[DFT-r2SCAN] CoNiO2 (space group R-3m), fluorine on the oxygen site, 25% F doping (remark: not the ground state; doubtful): density of states within about 0.4 eV of the Fermi level = 0.455 states/eV per atom, spin polarisation near the Fermi level = -97.55 %, net spin moment of the cell = 9.026 μB, largest spin moment on one atom = 2.521 μB